gallium(III) nitride (#216), extrinsic stacking fault (ESF) on (111) by PBEsol on r2SCAN geometries (remark: not checked against measurements) -> fault energy per unit area -47.4 mJ/m²
ZnO (P63mc), I1 stacking fault on (0001) by HSE06 on r2SCAN geometries (remark: not checked against measurements) -> fault energy per unit area 40.9 mJ/m²